Computed values

* the aqueous equilibrium [Ge(OH)4] + C2H2O4 ⇌ [Ge(C2O4)(OH)2(H2O)2], ligand, in any protonation state: oxalate: DLPNO-CCSD(T)/CBS//B3LYP-D4 plus ωB97M-V/SMD solvation with no outer waters (remark: not checked against measurements, and ωB97M-V/SMD's mean absolute error on binding constants is 8.1 log units) logarithm of the equilibrium constant (log_10 K) at 25 °C -5.5
* complexation reaction [ReO3(OH)(H2O)] + H4SiO4 → [ReO3(H3SiO4)(H2O)2] in water, ligand, in any protonation state: silicate: ωB97M-V/C-PCM//B3LYP-D4 with no outer waters (remark: not checked against measurements, and ωB97M-V/SMD's mean absolute error on binding constants is 8.1 log units) logarithm of the equilibrium constant (log_10 K) at 25 °C -1.5
* the aqueous equilibrium [MoO(OH)3(H2O)] + NH3 ⇌ [MoO(NH3)(OH)3(H2O)]: LC-ωPBE-D3(BJ)/SMD//B3LYP-D4 with no outer waters (remark: not checked against measurements, and ωB97M-V/SMD's mean absolute error on binding constants is 8.1 log units) logarithm of the equilibrium constant (log_10 K) at 25 °C 4.2
* the aqueous equilibrium [Hf(C2H5NO2)(OH)4(H2O)] + C2H5NO2 ⇌ [Hf(C2H4NO2)2(OH)2(H2O)] + 2 H2O, ligand, in any protonation state: glycinate: r2SCAN-D4/SMD//B3LYP-D4 with no outer waters (remark: not checked against measurements, and ωB97M-V/SMD's mean absolute error on binding constants is 8.1 log units) logarithm of the equilibrium constant (log_10 K) at 25 °C 4.4
* complexation reaction [Sb(OH)3] + C2H5NO2 → [Sb(C2H4NO2)(OH)2(H2O)] in water, ligand, in any protonation state: glycinate: PBE0-D3(BJ)/SMD//B3LYP-D4 with 12 explicit outer waters (remark: not checked against measurements, and ωB97M-V/SMD's mean absolute error on binding constants is 1.8 log units; a species may have a lower form) logarithm of the equilibrium constant (log_10 K) at 25 °C -5.0
* complexation of aqueous [Hf(C2H3O2)(OH)3(H2O)2] by C2H4O2 to form [Hf(C2H3O2)2(OH)2(H2O)2] with loss of H2O, ligand, in any protonation state: acetate: DLPNO-CCSD(T)/CBS//B3LYP-D4 plus ωB97M-V/SMD solvation with no outer waters (remark: not checked against measurements, and ωB97M-V/SMD's mean absolute error on binding constants is 8.1 log units) logarithm of the equilibrium constant (log_10 K) at 25 °C 2.5
* complexation of aqueous [Hf(C2O4)(OH)2(H2O)3] by C2H2O4 to form [Hf(C2O4)2(H2O)4] with loss of H2O, ligand, in any protonation state: oxalate: r2SCAN-D4/SMD//B3LYP-D4 with no outer waters (remark: not checked against measurements, and ωB97M-V/SMD's mean absolute error on binding constants is 8.1 log units) logarithm of the equilibrium constant (log_10 K) at 25 °C 10.5
* complexation of aqueous [Si(OH)4] by C7H6O3 to form [Si(C7H5O3)(OH)3] with loss of H2O, ligand, in any protonation state: salicylate: ωB97M-V/SMD//B3LYP-D4 with no outer waters (remark: not checked against measurements, and ωB97M-V/SMD's mean absolute error on binding constants is 8.1 log units) logarithm of the equilibrium constant (log_10 K) at 25 °C -3.2, standard reaction free energy ΔG° at 25 °C 18.0 kJ mol⁻¹
* aqueous equilibrium [SiO(OH)3]⁻ + C2H4O2 ⇌ [Si(C2H3O2)(OH)4]⁻, ligand, in any protonation state: acetate: r2SCAN-D4/SMD//B3LYP-D4 with no outer waters (remark: not checked against measurements, and ωB97M-V/SMD's mean absolute error on binding constants is 8.1 log units) logarithm of the equilibrium constant (log_10 K) at 25 °C 1.6
* complexation of aqueous [Ge(OH)4] by H4SiO4 to form [Ge(H3SiO4)(OH)3] with loss of H2O, ligand, in any protonation state: silicate: ωB97M-V/C-PCM//B3LYP-D4 with no outer waters (remark: not checked against measurements, and ωB97M-V/SMD's mean absolute error on binding constants is 8.1 log units) logarithm of the equilibrium constant (log_10 K) at 25 °C -0.3
* aqueous conversion of [TaO(OH)3(H2O)2] and C4H7NO4 into [Ta(C4H5NO4)(OH)3] with elimination of 3 H2O, ligand, in any protonation state: iminodiacetate: DLPNO-CCSD(T)/CBS//B3LYP-D4 plus ωB97M-V/SMD solvation with no outer waters (remark: not checked against measurements, and ωB97M-V/SMD's mean absolute error on binding constants is 8.1 log units) logarithm of the equilibrium constant (log_10 K) at 25 °C 11.1
* aqueous conversion of [TaO(OH)3(H2O)2] and C6H5NO2 into [TaO(C6H4NO2)(OH)2(H2O)] with elimination of 2 H2O, ligand, in any protonation state: picolinate: ωB97M-V/SMD//B3LYP-D4 with 12 explicit outer waters plus a DLPNO-CCSD(T) correction found without them (remark: not checked against measurements, and ωB97M-V/SMD's mean absolute error on binding constants is 1.8 log units) logarithm of the equilibrium constant (log_10 K) at 25 °C 7.2
* aqueous-phase conversion of [Sb(HO2)2(OH)4]⁻ to [Sb(HO2)3(OH)3]⁻ by H2O2 with release of H2O, ligand, in any protonation state: peroxide: ωB97M-V/C-PCM//B3LYP-D4 with no outer waters (remark: not checked against measurements, and ωB97M-V/SMD's mean absolute error on binding constants is 8.1 log units) logarithm of the equilibrium constant (log_10 K) at 25 °C -1.3
* complexation reaction [MoO4]²⁻ + HF = [MoO3F(OH)]²⁻ in water: PBE0-D3(BJ)/SMD//B3LYP-D4 with no outer waters (remark: not checked against measurements, and ωB97M-V/SMD's mean absolute error on binding constants is 8.1 log units) logarithm of the equilibrium constant (log_10 K) at 25 °C 0.8
* [WO2(C2H3O2)(OH)3]²⁻(aq) + C2H4O2(aq) ⇌ [WO2(C2H3O2)2(OH)2]²⁻(aq) + H2O, ligand, in any protonation state: acetate: ωB97M-V/C-PCM//B3LYP-D4 with no outer waters (remark: not checked against measurements, and ωB97M-V/SMD's mean absolute error on binding constants is 8.1 log units) logarithm of the equilibrium constant (log_10 K) at 25 °C 4.5
* the aqueous equilibrium [SiO2(OH)2]²⁻ + C2H6O2 ⇌ [SiO2(C2H5O2)(OH)]²⁻ + H2O, ligand, in any protonation state: ethylene glycol: r2SCAN-D4/SMD//B3LYP-D4 with no outer waters (remark: not checked against measurements, and ωB97M-V/SMD's mean absolute error on binding constants is 8.1 log units) logarithm of the equilibrium constant (log_10 K) at 25 °C 2.7
* complexation of aqueous [Sn(OH)4(H2O)2] by NH3 to form [Sn(NH3)(OH)4(H2O)] with loss of H2O: DLPNO-CCSD(T)/CBS//B3LYP-D4 plus ωB97M-V/SMD solvation with no outer waters (remark: not checked against measurements, and ωB97M-V/SMD's mean absolute error on binding constants is 8.1 log units) logarithm of the equilibrium constant (log_10 K) at 25 °C 5.6
* aqueous equilibrium [B(OH)4]⁻ + C2H2O4 ⇌ [B(C2O4)(OH)2]⁻ + 2 H2O, ligand, in any protonation state: oxalate: r2SCAN-D4/SMD//B3LYP-D4 with 12 explicit outer waters (remark: not checked against measurements, and ωB97M-V/SMD's mean absolute error on binding constants is 1.8 log units) logarithm of the equilibrium constant (log_10 K) at 25 °C 6.4
* the aqueous equilibrium [Ti(OH)4(H2O)2] + C6H6O2 ⇌ [Ti(C6H4O2)(OH)2(H2O)2] + 2 H2O, ligand, in any protonation state: catecholate: ωB97M-V/C-PCM//B3LYP-D4 with no outer waters (remark: not checked against measurements, and ωB97M-V/SMD's mean absolute error on binding constants is 8.1 log units) logarithm of the equilibrium constant (log_10 K) at 25 °C 5.9
* complexation of aqueous [TaO(OH)3(H2O)2] by CH2O2 to form [Ta(CHO2)(OH)4(H2O)] with loss of H2O, ligand, in any protonation state: formate: ωB97M-V/SMD//B3LYP-D4 with 12 explicit outer waters (remark: not checked against measurements, and ωB97M-V/SMD's mean absolute error on binding constants is 1.8 log units) logarithm of the equilibrium constant (log_10 K) at 25 °C 3.4, standard reaction free energy ΔG° at 25 °C -19.4 kJ mol⁻¹
* the aqueous equilibrium [MoO3(OH)]⁻ + C2H5NO2 ⇌ [MoO3(C2H4NO2)]⁻ + H2O, ligand, in any protonation state: acetohydroxamate: ωB97M-V/SMD//B3LYP-D4 with no outer waters (remark: not checked against measurements, and ωB97M-V/SMD's mean absolute error on binding constants is 8.1 log units) logarithm of the equilibrium constant (log_10 K) at 25 °C 2.1, standard reaction free energy ΔG° at 25 °C -11.8 kJ mol⁻¹
* the aqueous equilibrium [B(OH)3] + HF ⇌ [BF(OH)2] + H2O: LC-ωPBE-D3(BJ)/SMD//B3LYP-D4 with no outer waters (remark: not checked against measurements, and ωB97M-V/SMD's mean absolute error on binding constants is 8.1 log units) logarithm of the equilibrium constant (log_10 K) at 25 °C 2.3
* complexation of aqueous [Si(H3SiO4)(OH)3] by H4SiO4 to form [Si(H3SiO4)2(OH)2] with loss of H2O, ligand, in any protonation state: silicate: PBE0-D3(BJ)/SMD//B3LYP-D4 with 12 explicit outer waters (remark: not checked against measurements, and ωB97M-V/SMD's mean absolute error on binding constants is 1.8 log units; a structure keeps a stray imaginary mode) logarithm of the equilibrium constant (log_10 K) at 25 °C 0.6
* complexation of aqueous [Ge(OH)4] by C6H8O7 to form [Ge(C6H6O7)(OH)2(H2O)] with loss of H2O, ligand, in any protonation state: citrate: ωB97M-V/C-PCM//B3LYP-D4 with no outer waters (remark: not checked against measurements, and ωB97M-V/SMD's mean absolute error on binding constants is 8.1 log units) logarithm of the equilibrium constant (log_10 K) at 25 °C -2.6
* complexation of aqueous [Si(OH)4] by C6H6O2 to form [Si(C6H5O2)(OH)3] with loss of H2O, ligand, in any protonation state: catecholate: DLPNO-CCSD(T)/CBS//B3LYP-D4 plus ωB97M-V/SMD solvation with no outer waters (remark: not checked against measurements, and ωB97M-V/SMD's mean absolute error on binding constants is 8.1 log units) logarithm of the equilibrium constant (log_10 K) at 25 °C -3.0
* the aqueous equilibrium [TiO(H2O)5]²⁺ + HF ⇌ [TiF(OH)(H2O)4]²⁺ + H2O: ωB97M-V/SMD//B3LYP-D4 with 12 explicit outer waters plus a DLPNO-CCSD(T) correction found without them (remark: not checked against measurements, and ωB97M-V/SMD's mean absolute error on binding constants is 1.8 log units; a structure keeps a stray imaginary mode) logarithm of the equilibrium constant (log_10 K) at 25 °C -2.9
* the aqueous equilibrium [TiO(OH)4]²⁻ + C6H8O7 ⇌ [Ti(C6H5O7)(OH)3]²⁻ + 2 H2O, ligand, in any protonation state: citrate: ωB97M-V/SMD//B3LYP-D4 with no outer waters (remark: not checked against measurements, and ωB97M-V/SMD's mean absolute error on binding constants is 8.1 log units) logarithm of the equilibrium constant (log_10 K) at 25 °C 29.7, standard reaction free energy ΔG° at 25 °C -169.6 kJ mol⁻¹
* complexation of aqueous [MoO2(OH)2(H2O)] by C7H6O3 to form [MoO2(C7H5O3)(OH)(H2O)] with loss of H2O, ligand, in any protonation state: salicylate: LC-ωPBE-D3(BJ)/SMD//B3LYP-D4 with no outer waters (remark: not checked against measurements, and ωB97M-V/SMD's mean absolute error on binding constants is 8.1 log units) logarithm of the equilibrium constant (log_10 K) at 25 °C 0.7
* complexation of aqueous [TeO(OH)2(H2O)2] by HF to form [TeF(OH)3(H2O)] with loss of H2O: ωB97M-V/SMD//B3LYP-D4 with 12 explicit outer waters (remark: not checked against measurements, and ωB97M-V/SMD's mean absolute error on binding constants is 1.8 log units) logarithm of the equilibrium constant (log_10 K) at 25 °C 2.1, standard reaction free energy ΔG° at 25 °C -12.0 kJ mol⁻¹
* aqueous equilibrium [VO2(H2O)4]⁺ + Cl⁻ + H⁺ ⇌ [VOCl(OH)(H2O)3]⁺ + H2O: r2SCAN-D4/SMD//B3LYP-D4 with 12 explicit outer waters (remark: not checked against measurements, and ωB97M-V/SMD's mean absolute error on binding constants is 1.8 log units) logarithm of the equilibrium constant (log_10 K) at 25 °C -5.9
* NH3 binding to [Hf(OH)2(H2O)6]²⁺ in water (giving [Hf(NH3)(OH)2(H2O)5]²⁺ + H2O): r2SCAN-D4/SMD//B3LYP-D4 with no outer waters (remark: not checked against measurements, and ωB97M-V/SMD's mean absolute error on binding constants is 8.1 log units) logarithm of the equilibrium constant (log_10 K) at 25 °C 2.8
* [SiO(H2SiO4)(OH)2]²⁻(aq) + H4SiO4(aq) ⇌ [SiO(H2SiO4)(H3SiO4)(OH)]²⁻(aq) + H2O, ligand, in any protonation state: silicate: ωB97M-V/SMD//B3LYP-D4 with 12 explicit outer waters plus a DLPNO-CCSD(T) correction found without them (remark: not checked against measurements, and ωB97M-V/SMD's mean absolute error on binding constants is 1.8 log units) logarithm of the equilibrium constant (log_10 K) at 25 °C 4.9